Simulation summary

rev-vdW-DF2 predicts that the band of the antisymmetric C-H stretch of CH3 bonded to N (the higher in wavenumber of 2 such; 4 modes per cell) at the reacting site after the step O-H* + Hf(NMe2)4 → O-Hf(NMe2)3* + HNMe2 on 4H-SiC(0001) with one Si–OH bond at every outermost Si atom (1.0 nm² cell) (remark: not checked against measurements; an idealized termination; the product may have lower forms) has an infrared intensity (per cell, field normal to the surface) of 7.1 km/mol.
DFT (PBEsol) predicts that the band of the antisymmetric Ge-H stretch of GeH3 bonded to Ge (mixed with the antisymmetric Ge-H stretch of GeH3 bonded to Si; 2 modes per cell) at the reacting site after the step Ge2H6(g) → GeH3* + GeH3* (at the two atoms of one dimer (bare Si and bare Ge)) on otherwise H-covered Si(001)-2×1 (2.4 nm² cell) (remark: not checked against measurements; the product may have lower forms) has an infrared intensity (per cell, field normal to the surface) of 15 km/mol.
DFT (PBEsol) gives the band of the C-H stretch of CH2 bonded to C and N (mixed with the antisymmetric C-H stretch of CH2 bonded to two C; the highest in wavenumber of 3 such; one mode per cell) at the reacting site after the step O-H* + SiMe3(NC4H8) → O-SiMe2(NC4H8)* + CH4 on α-cristobalite SiO2(101) with 4.9 single silanols per nm² (1.6 nm² cell) (remark: not checked against measurements; the product may have lower forms; rough, from few k-points) an infrared intensity (per cell, summed over both in-plane directions) of 2.4 km/mol.
DFT (PBEsol) predicts that the band of the torsion of CH3 bonded to two Mo and Pt (mixed with the symmetric Mo-C stretch of CH3 bonded to two Mo and Pt; one mode per cell) at the reacting site after the step Pt(MeCp)Me3 → Pt(MeCp)Me2* + Me* on bare Mo(110) (1.1 nm² cell) (remark: not checked against measurements; other bonds also changed, which the equation doesn't show; the product may have lower forms) has an infrared intensity (per cell, field normal to the surface) of 0.1 km/mol.
r²SCAN+rVV10 gives the band of the symmetric N-H stretch of weakly hydrogen-bonded NH2 bonded to Hf and Si (one mode per cell) at the reacting site after the step N-H* + HfBr4 → N-HfBr3* + HBr on β-Si3N4(0001) with 6.0 NH2 and 6.0 NH per nm² (1.5 nm² cell) (remark: not checked against measurements; the product may have lower forms) an infrared intensity (per cell, field normal to the surface) of 0.0 km/mol.
r²SCAN+rVV10 gives the band of the W-C stretch of C bonded to O and W (2 modes per cell) at the reacting site before the step W(CO)5* → W(CO)4* + CO* (earlier: W(CO)6 dissociates at its bond to CO) on pristine Ru(0001) (1.0 nm² cell) (remark: not checked against measurements) an infrared intensity (per cell, field normal to the surface) of 5.8 km/mol.
DFT (PBEsol) gives the band of the rock of CH3 bonded to Si (the lower in wavenumber of 2 such; one mode per cell) at the reacting site after the step SiMe2(NMe2)2 → SiMe2(NMe2)* + NMe2* on α-Al₂O₃(0001) surface without adsorbates (1.4 nm² cell) (remark: not checked against measurements; other bonds also changed, which the equation doesn't show; the product may have lower forms; rough, from few k-points) an infrared intensity (per cell, summed over both in-plane directions) of 15 km/mol.
rev-vdW-DF2 predicts that the band of the O-H stretch of hydrogen-bonded OH bonded to Hf and Zn (one mode per cell) at the reacting site after the step O-H* + HfCl4 → O-HfCl3* + HCl on hydroxylated (0001) surface of wurtzite ZnO with 5.6 bridging OH groups per nm² (1.1 nm² cell) (remark: not checked against measurements; the slab has an unscreened polarization field; the product may have lower forms) has an infrared intensity (per cell, field normal to the surface) of 23 km/mol.
DFT (PBEsol) gives the band of the Zr-O stretch of OH bonded to Hf and Zr (one mode per cell) at the reacting site after the step O-HfCl3* + H2O → O-HfCl2(OH)* + HCl (earlier: HfCl4 binds at O-H and loses Cl as HCl) on hydroxylated m-ZrO₂(1̄11) (4.5 μ-OH per nm²) (1.3 nm² cell) (remark: not checked against measurements; the product may have lower forms; less sure, as it couples to atoms that were held) an infrared intensity (per cell, field normal to the surface) of 3.3 km/mol.
DFT (PBEsol) gives the band of the symmetric C-H stretch of CH3 bonded to Si (3 modes per cell) at the reacting site after the step O-H* + SiMe3(NMe2) → O-SiMe3* + HNMe2 on Si₀.₅Ge₀.₅(100), with OH on each dimer's Si and H on its Ge, on alternate sides of the row (1.2 nm² cell) (remark: not checked against measurements; one random arrangement of the alloy; the product may have lower forms) an infrared intensity (per cell, field normal to the surface) of 1.8 km/mol.
r²SCAN+rVV10 gives the band of the umbrella of SiH3 bonded to Ge (one mode per cell) at the reacting site after the step SiH4(g) → SiH3* + H* (at the two atoms of one dimer (bare Ge and bare Ge)) on Ge(001)-2×1 with all other surface sites capped by Cl (2.6 nm² cell) (remark: not checked against measurements; the product may have lower forms) an infrared intensity (per cell, field normal to the surface) of 82 km/mol.
DFT (PBEsol) predicts that the band of the antisymmetric Hf-Cl stretch of Cl bonded to Hf (mixed with the skeletal bend at Ga bonded to four N; one mode per cell) at the reacting site after the step N-H* + HfCl4 → N-HfCl3* + HCl on GaN(101̄0) passivated with one NH₂ group on every outermost Ga and one H atom on every outermost N (1.0 nm² cell) (remark: not checked against measurements; the product may have lower forms; less sure, as it couples to atoms that were held; rough, from few k-points) has an infrared intensity (per cell, summed over both in-plane directions) of 130 km/mol.
DFT (PBEsol) gives the band of the O-H stretch of weakly hydrogen-bonded OH bonded to Hf (2 modes per cell) at the reacting site after the step Mo(CO)6 → Mo(CO)5* + CO on hydroxylated m-HfO₂(1̄11) surface (OH coverage: 2.3 nm⁻² terminal, 2.3 nm⁻² bridging) (1.3 nm² cell) (remark: not checked against measurements; the product may have lower forms) an infrared intensity (per cell, field normal to the surface) of 15 km/mol.
DFT (PBEsol) gives the band of the Al-O stretch of O bonded to Al, Ga and In (mixed with the In-O stretch of O bonded to Al, Ga and In; the lower in wavenumber of 2 such; one mode per cell) at the reacting site after the step O-H* + O-AlMe2* → (O)2AlMe* + CH4 (earlier: AlMe3 monomer binds at O-H and loses Me as CH4) on a-InGaZnO₄ with 6.9 surface OH sites per nm² (1.2 nm² cell) (remark: not checked against measurements; one small patch, and a learned potential made the glass; another conformer than in r2SCAN+rVV10; the product may have lower forms) an infrared intensity (per cell, field normal to the surface) of 0.1 km/mol.
DFT (PBEsol) predicts that the band of the torsion of CH3 bonded to N (mixed with the In-N stretch of N bonded to two C and In; skeletal bend at N bonded to two C and In; one mode per cell) at the reacting site after the step SiMe3(NMe2) → SiMe3* + NMe2* on clean InAs(110) slab (1.6 nm² cell) (remark: not checked against measurements; the product may have lower forms) has an infrared intensity (per cell, field normal to the surface) of 2.7 km/mol.
DFT (PBEsol) predicts that the band of the Al-Cl stretch of Cl bonded to Al and Mo (the higher in wavenumber of 2 such; 2 modes per cell) at the reacting site after the step MoCl4* → MoCl3* + Cl* (earlier: MoCl5 dissociates at its bond to Cl) on pristine Al(111) (1.1 nm² cell) (remark: not checked against measurements; the product may have lower forms) has an infrared intensity (per cell, field normal to the surface) of 19 km/mol.